We ran r2SCAN-D4//ωB97X-D3(BJ) on the gas-phase dissociation Ir(C5Me5)(C2H4)2 → Ir(C2H4)2 + C5Me5 (remark: not checked against measurements) and found that its bond dissociation energy D_0 is 3.62 eV.

When FeI(CO)₄ → Fe(CO)₄ + I (gas phase) is calculated with ωB97M-V//ωB97X-D3(BJ) (remark: not checked against measurements; a ground state's spin is unsure), the bond dissociation energy D_0 is 2.18 eV.

When the gas-phase dissociation RuClBr3 → RuClBr2 + Br is calculated with PBE0-D3(BJ)//ωB97X-D3(BJ) (remark: not checked against measurements), the bond dissociation energy D_0 is 2.02 eV.

When the gas-phase dissociation C2HF3 → CHF=CF + F (parent molecule: trifluoroethylene) is calculated with PBE0-D3(BJ)//ωB97X-D3(BJ) (remark: not checked against measurements), the bond dissociation energy D_0 is 5.40 eV.

When GaFBr₂ → GaBr₂ + F (gas phase) is calculated with CCSD(T)//ωB97X-D3(BJ) (remark: not checked against measurements), the bond dissociation energy D_0 is 5.22 eV.

When the IrCl₃ + OH dissociation channel of the isolated IrCl₃(OH) molecule is calculated with CCSD(T)//ωB97X-D3(BJ) (remark: not checked against measurements), the bond dissociation energy D_0 is 2.49 eV.

We ran PBE0-D3(BJ)//ωB97X-D3(BJ) on SiF₃O → SiF₃ + O (gas phase) (remark: not checked against measurements) and found that its bond dissociation energy D_0 is 4.80 eV.

When the gas-phase dissociation ClF2 → ClF + F is calculated with r2SCAN-D4//ωB97X-D3(BJ) (remark: not checked against measurements), the bond dissociation energy D_0 is 1.30 eV.

We ran r2SCAN-D4//ωB97X-D3(BJ) on SiFClBr₂ → SiFBr₂ + Cl (gas phase) (remark: not checked against measurements) and found that its bond dissociation energy D_0 is 4.56 eV.

We ran r2SCAN-D4//ωB97X-D3(BJ) on the gas-phase dissociation ZrCl4(SMe2) → ZrCl4 + Me2S (remark: not checked against measurements) and found that its bond dissociation energy D_0 is 0.74 eV.

We ran ωB97M-V//ωB97X-D3(BJ) on ReO₃Cl → ReO₂Cl + O (gas phase) (remark: not checked against measurements) and found that its bond dissociation energy D_0 is 5.67 eV.

We ran PBE0-D3(BJ)//ωB97X-D3(BJ) on the gas-phase dissociation As(tBu) → As + tBu (remark: not checked against measurements) and found that its bond dissociation energy D_0 is 2.03 eV.